Simulation summary

Ir (space group Fm-3m), vacancy-mediated cadmium diffusion, on Ir's site, paired with a vacancy of Ir by r²SCAN (remark: this method missed its lab check on differences between solutes) → diffusion activation energy at the equilibrium vacancy concentration 3.96 eV, diffusion activation energy at constant vacancy concentration 2.30 eV
amorphous In-Zn oxide (In:Zn = 1:2), O atom (neighbours Zn at 1.93 Å (which has 3 O), Zn at 2.01 Å (4 O), In at 2.18 Å (6 O), In at 2.20 Å (5 O); 2.59 Å from the defect) at an O vacancy (charge +2; the missing O was bonded to 3 In and 1 Zn; nearest metals In at 2.2 Å, Zn at 2.2 Å, In at 2.5 Å, In at 2.5 Å and Zn at 3.2 Å), 1 eV broadening, energy scale calibrated to ZnO's measured peak by r2SCAN with half a core hole (remark: not checked against measurements; a learned potential made the glass; includes a lasting rearrangement of the glass) → O K-edge absorption cross section at the 1st of 2 peaks 0.98 Mb, X-ray absorption cross-section σ at the 2nd of 2 O K-edge peaks 0.99 Mb
the aqueous equilibrium [Au(C3H4N2)(H2O)]⁺ + C3H4N2 ⇌ [Au(C3H4N2)2]⁺ + H2O, ligand, in any protonation state: pyrazole by ωB97M-V/SMD//B3LYP-D4 with 12 explicit outer waters plus a DLPNO-CCSD(T) correction found without them (remark: the same calculation in ωB97M-V/SMD missed its lab check; the method's mean absolute error on like measurements is 2.3 log units) → log10 of the stability constant at 25 °C 9.9
polar orthorhombic HfO2 (space group 29) with cation-site Eu at 12.5% and compensating O vacancies on 3.12% of the O sublattice, stress-free, one quasi-random Hf28Eu4O62 cell by HSE06 on r2SCAN+rVV10 geometries (remark: not checked against measurements; 4f levels left out) → calculated energy band gap (counting any defect levels) 5.37 eV
ZnTe (F-43m) at a substitutional Br doping level of 2.8×10²⁰ cm⁻³ (Te-site dopant fraction x = 1.56%), periodic array of neutral dopants, at the undoped r2SCAN+rVV10 lattice, no spin-orbit coupling by LAK on r2SCAN geometries (remark: the same calculation in HSE06 missed its lab check) → Burstein–Moss shift of the undoped host at the same electron concentration in the rigid-band approximation 0.435 eV, optical mass for the same number of electrons added to the frozen bands of the undoped host 0.234 m₀, rigid-band unscreened plasma energy of the pristine host at equal electron density 1.28 eV
CHF3 adsorbed on Si(111), with one Cl on each top Si atom, coverage 0.87 per nm², intact by r2SCAN+rVV10 → energy cost of deforming the surface to its adsorbed geometry 0.00 eV, distortion energy of the adsorbate, E_dist,ads 0.00 eV, interaction energy between the deformed adsorbate and the deformed surface -0.17 eV, nonlocal correlation contribution to the adsorption energy (dispersion) -0.11 eV, ΔZPE of adsorption 0.01 eV, highest-frequency harmonic mode of the adsorbate 3110 1/cm
decomposition of chemisorbed or physisorbed SiF2 to surface-bound SiF and F on Co/Si-terminated CoSi2(110) by optB88-vdW//rev-vdW-DF2 (remark: the same calculation in rev-vdW-DF2 missed its lab check) → energy barrier for the surface reaction from the adsorbed initial state 0.74 eV, apparent activation energy relative to the gas-phase reactant -1.15 eV
β-Ga2O3 (space group C2/m), interstitial Zn, charge +2, no free-carrier scattering, averaged over directions by r2SCAN + T-matrix and Boltzmann transport (remark: this method missed its lab check on dopants that give free carriers; the defect's scattering is probably a little low) → phonon thermal conductivity at 300 K and a defect density of 1 × 10¹⁷ cm⁻³ 18.7 W/(m K), κph (T = 300 K, n_def = 1 × 10¹⁸ cm⁻³) 18.6 W/(m K), phonon contribution to the thermal conductivity at 300 K with 1 × 10¹⁹ defects per cm³ 17.7 W/(m K), kph (300 K, defect conc. 1e20 cm⁻³) 13.2 W/(m K), κ_lat(300 K) at a defect concentration of 1×10²¹ cm⁻³ 6.69 W/(m K)
a free-standing (111) film of 4 cation layers cut from brookite (Pbca) TiO2, indexed on a 9.2 × 5.4 × 5.1 Å cell, with 7 H2O taken up on each face per 74 Å² cell by LDA on r2SCAN+rVV10 geometries (remark: not checked against measurements; some molecules are loosely bound and turn easily; sensitive to the arrangement of H) → magnitude of the vacuum potential step across the slab 0.02 eV
β-Si3N4 (space group P63/m), Tc on Si's site, net spin 1 μB at charge -2 and 0 μB at charge -3, in a metastable form at charge -3 by HISS (remark: one charge is never the lowest (negative U); a lower electronic state was found; such values missed their lab check) → vertical optical ionization energy, electron to the conduction band, initial charge state -3 1.23 eV, vertical emission energy for radiative capture of a hole by the defect in charge state -3 5.40 eV
Ti2AlC (space group P63/mmc), vacancy-mediated nickel diffusion, on Al's site, paired with a vacancy of Al by RPBE on r2SCAN geometries (remark: the same calculation in r2SCAN missed its lab check; a lower path may be missing; diffusion in real samples may be far faster) → activation energy of diffusion with equilibrium vacancies, referenced to bulk Al 3.44 eV
argutite (GeO2), point defect Ir(Ge), charge 0, spin 1/2, about D2h symmetry, nucleus: O with 2 Ge at 1.86 to 1.89 Å and 1 Ir at 1.97 Å, 1.97 Å from the atom with the most spin, mean of 4 alike by DD-PBE0 on HSE06 geometries → isotropic hyperfine parameter a for ¹⁷O -2.96 MHz, ¹⁷O anisotropic HFCC A_aniso (A∥ = A_iso + 2A_aniso) -5.97 MHz, oxygen-17 quadrupole coupling constant (QCC) 8.26 MHz, integrated spin magnetization in the atom's Voronoi volume 0.031 electrons
hydroxylated α-Al2O3 substrate, (0001) face, bridging OH site density 15.3 nm⁻², reaction O-H* + O-TaCl4* → (O)2TaCl3* + HCl (later ligand exchange; following O-H* + TaCl5 → O-TaCl4* + HCl; the grafted Ta is bonded to one O and two OH of the surface), 1.37 nm² cell by rev-vdW-DF2//r2SCAN+rVV10 (remark: r2SCAN+rVV10 missed its lab check on barriers; a higher saddle may lie on the way) → E_act 0.58 eV, reverse barrier from the adsorbed products 0.29 eV, overall activation energy, largest rise from any state to a later one, with desorption included 0.69 eV
bare m-ZrO2(-111) surface, surface Zr atom (bonded to 6 O, and to Cl of the adsorbate; 1.3 Å below the adsorbate-free surface's top heavy atom; one of 3 alike) beside reacted SOCl2 (split into ClOS (on O and Zr) and Cl (on Zr)), coverage 0.75 per nm² by r2SCAN on r2SCAN+rVV10 geometries (remark: other products may be lower) → Bader effective charge of zirconium in the ground state 2.63 e, Bader charge of Zr with the core hole (hole charge included) 2.66 e, highest minus lowest initial-state Zr 3d5/2 core-level shift (CLS) among like atoms 0.40 eV
amorphous In-Ga mixed oxide with a molar In-to-Ga ratio of 3:1, O atom (bonded to 2 In and 1 Ga; 4.00 Å from the defect) at interstitial H (charge +1; as a hydroxyl; nearest metals Ga at 2.4 Å, In at 2.6 Å, In at 2.7 Å, In at 2.9 Å and In at 3.1 Å) by HSE06 on r2SCAN geometries (remark: such values missed their lab check; a learned potential made the glass) → ¹⁷O quadrupolar coupling constant C_Q 3.61 MHz
polar orthorhombic (Pca21) HfO2 with Mg on 6.25% of the cation sites and compensating vacancies on 3.12% of the O sites, clamped to the polar phase's (111) plane at +2% biaxial strain, in its own lowest orientation, one quasi-random Hf30Mg2O62 cell by GGA-PBEsol (remark: not checked against measurements) → energy relative to the polar o-phase (Pca2_1) film -0.2 meV per formula unit